Calculated properties

parallel bilayer of MoS2 with its upper layer shifted 5/12 of the cell's long diagonal from AbA AbA stacking, under a vertical pressure of 8 GPa, sites lettered from the bottom, anions in capitals, AbA BcB is at 1/3; r²SCAN+rVV10 (remark: not checked against measurements); enthalpy relative to AbA BcB stacking 30.77 meV per unit cell; vdW gap d_vdW (atomic plane to atomic plane) 2.645 angstrom; potential step (top vacuum minus bottom vacuum) -93.5 mV